| formula | case | theory | remark | result |
|---|---|---|---|---|
| bare Ir(111) surface | band of the antisymmetric C-H stretch of CH3 bonded to Al and Ir (the lower in wavenumber of 2 such; one mode per cell) at the reacting site before the step Cl* + AlMe2* → AlMe2Cl (earlier: AlMe2Cl monomer dissociates at its bond to Cl), computational cell 1.0 nm² in area | PBEsol | - | bond length averaged over the stretching bonds 1.112 angstrom |
| reaction Ru(dmbd)(CO)3(g) + 3 CH3OH(g) → Ru(s) + dmbd(g) + 6 HCHO(g) | dmbd: 2,3-dimethylbutadiene | RPBE//rev-vdW-DF2 | this method missed its lab check, putting depositions too far uphill | electronic energy of reaction 4.67 eV; Δ$_r$G at 200 °C, p$_i$ = 1 bar for every gas 2.08 eV; Δ$_r$G at 300 °C, p$_i$ = 1 bar for every gas 1.65 eV; Δ$_r$G at 400 °C, p$_i$ = 1 bar for every gas 1.22 eV |